When trigonal Mg₆Pd₂Zn in No. 164 is calculated with PET-OMAD-S (machine-learned potential) (remark: without LO-TO splitting), the maximum zone-center phonon frequency (no LO-TO splitting) is 309 cm⁻¹.

When monoclinic HgSSn in No. 11 is calculated with PBEsol (remark: without LO-TO splitting), the maximum zone-center phonon frequency (no LO-TO splitting) is 238 cm⁻¹.

We ran PBEsol on TiCoGe2 in P4/nmm (remark: without LO-TO splitting) and found that its maximum zone-center phonon frequency (no LO-TO splitting) is 323 cm⁻¹.

When tetragonal AgCu₂Ni in No. 139 is calculated with PBEsol (remark: without LO-TO splitting), the maximum zone-center phonon frequency (no LO-TO splitting) is 249 cm⁻¹.

We ran EAM (force field) on Fe3Co3Ni in I4mm (remark: without LO-TO splitting) and found that its maximum zone-center phonon frequency (no LO-TO splitting) is 299 cm⁻¹.

We ran PBEsol on Hf3Pt2PdZnIn2 in Amm2 (remark: without LO-TO splitting) and found that its maximum zone-center phonon frequency (no LO-TO splitting) is 221 cm⁻¹.

When orthorhombic InN₄Sc₂Y in No. 74 is calculated with PBEsol (remark: without LO-TO splitting), the maximum zone-center phonon frequency (no LO-TO splitting) is 611 cm⁻¹.

When monoclinic Ca₂O₇V₂ in No. 12 is calculated with PBEsol (remark: without LO-TO splitting), the maximum zone-center phonon frequency (no LO-TO splitting) is 921 cm⁻¹.

When WMoC in Pca21 is calculated with PET-MAD-S 1.6 (machine-learned potential) (remark: without LO-TO splitting), the maximum zone-center phonon frequency (no LO-TO splitting) is 689 cm⁻¹.

When monoclinic MgSe₄TeZn₄ in No. 8 is calculated with PBEsol (remark: without LO-TO splitting), the maximum zone-center phonon frequency (no LO-TO splitting) is 289 cm⁻¹.

When orthorhombic Ca₂O₃Sc in No. 71 is calculated with PBEsol (remark: without LO-TO splitting), the maximum zone-center phonon frequency (no LO-TO splitting) is 432 cm⁻¹.

When hexagonal BaCu₂Mg in No. 194 is calculated with PET-MAD-S 1.6 (machine-learned potential) (remark: without LO-TO splitting), the maximum zone-center phonon frequency (no LO-TO splitting) is 285 cm⁻¹.